Formula  Case  Method  Remark  Result
silanol-terminated alpha-cristobalite SiO2 (101) surface, 4.9 OH nm⁻², all single silanols  etch step (*NH)(*O)2SiF + HF(g) → (*O)2SiF2···*NH2 (HF adding across the Si-N back bond; NH in place of one of the site's O neighbours), periodic surface cell, 1.63 nm² in area  transition-state theory on RPBE//r2SCAN+rVV10  r2SCAN+rVV10 missed its lab check on barriers  common logarithm of the reaction frequency per free site in s⁻¹ at 25 °C, gas supplied at 1 Torr -11.2; common logarithm of the reaction frequency per free site in s⁻¹ at 250 °C, gas supplied at 1 Torr -5.4; common logarithm of the reaction frequency per free site in s⁻¹ at 600 °C, gas supplied at 1 Torr -2.3; log10 of the kinetic constant in s⁻¹ for the adsorbed molecule passing over the barrier at 25 °C -4.7; log10 of the kinetic constant in s⁻¹ for the adsorbed molecule passing over the barrier at 250 °C 2.6
non-crystalline InGaZnO4  O atom (bonded to 1 In, 1 Ga and 2 Zn at 1.86 to 2.25 Å), pristine structure from quench run 1  LAK on r2SCAN geometries  such values missed their lab check; a learned potential made the glass  ¹⁷O quadrupolar coupling constant C_Q 2.54 MHz